First-principles data

Within DFT-PBEsol, CeLi$_2$In intermetallic in No. 123 (+3% shear, axes [001] and [100]) is found to have a calculated band gap of 0.00 eV.
rubidium magnesium copper telluride (RbMgCuTe$_2$) in No. 119 was studied in TM, where its calculated band gap equals 1.89 eV.
Within DFT-HSE06, hafnium zirconium tungsten silicide (HfZrW$_2$Si$_2$) in No. 38 is found to have a calculated band gap of 0.00 eV.
Within DFT (LDA), In$_4$Se$_5$S$_3$ in No. 8 (Cm configuration, 52% heteroatomic pairs) (remark: doubtful: the gap is so narrow that the bands may be crossed or inverted) is found to have a calculated band gap of 0.14 eV.
ScRhSnAl4 in P4/mmm (-1% biaxial strain in the (100) plane) was studied in DFT-HSE06, where its calculated band gap equals 0.00 eV.
Within HSE06+D3(BJ), vanadium sulfide (VS$_3$) in No. 63 (constrained to the NbS$_3$ lattice) is found to have a calculated band gap of 0.87 eV.
Within GW (G0W0@HSE06), carbon dioxide in No. 60 (at p = 3 GPa) is found to have a calculated band gap of 10.88 eV.
Within DFT-HSE06, ScPd2Li in Fm-3m is found to have a calculated band gap of 0.00 eV.
Within DFT-HSE06, TeSe$_3$O in No. 1 (at p = 2 GPa) is found to have a calculated band gap of 1.49 eV.
Sn$_3$Si$_2$C$_3$ in No. 42 (constrained to the Ge$_3$Si$_2$C$_3$ lattice) was studied in DFT-PBEsol, where its calculated band gap equals 0.00 eV.
sodium octafluorotantalate in No. 15 was studied in GW (G0W0@PBE), where its calculated band gap equals 9.04 eV.
Li$_5$PTe in No. 123 (constrained to the Li$_5$PSe lattice) was studied in DFT (LDA), where its calculated band gap equals 1.09 eV.
Within DFT-HSE06, lead zinc selenide (Pb$_2$Zn$_3$Se$_5$) in No. 160 (at p = 3 GPa) is found to have a calculated band gap of 0.98 eV.
Sc$_2$Se$_2$Te in No. 71 (biaxially strained by +1% in the (001) plane) was studied in r²SCAN0, where its calculated band gap equals 2.43 eV.
GaAlSTeSe in No. 1 (biaxially strained by -0.5% in the (100) plane) was studied in DFT-HSE06, where its calculated band gap equals 2.86 eV.
Within SOGGA, aluminum bismuth sulfide (AlBiS) in No. 36 is found to have a calculated band gap of 0.00 eV.
Within r²SCAN+rVV10, Hf3W2Se9Te in P3m1 is found to have a calculated band gap of 0.00 eV.
AgAlGeS$_4$ in No. 5 was studied in HSEsol, where its calculated band gap equals 2.55 eV.
Within HSE06+D3, Na$_2$H$_{16}$SO$_{12}$ in No. 2 (biaxially strained by +2.25% in the (001) plane) is found to have a calculated band gap of 7.02 eV.
trizinc diarsenide in No. 164 (constrained to the Zn$_3$Sb$_2$ lattice) was studied in DFT-HSE06, where its calculated band gap equals 0.00 eV. When unstrained Zn3As2 (tetragonal) is measured, the band gap is 0.93 eV (300 K).
Ti2Ge in I4/mcm was studied in DFT-PBEsol, where its calculated band gap equals 0.00 eV.
Within DFT-PBEsol, Pd$_4$NiAgSn$_2$ intermetallic in No. 129 is found to have a calculated band gap of 0.00 eV.
FrK$_2$AgAu$_2$P$_2$ in No. 12 was studied in DFT-PBEsol, where its calculated band gap equals 0.68 eV.
Within mTASK, yttrium monotelluride in No. 194 is found to have a calculated band gap of 0.00 eV. Experimentally, YTe (Fm-3m) has a band gap of 0 eV (a metal, no gap).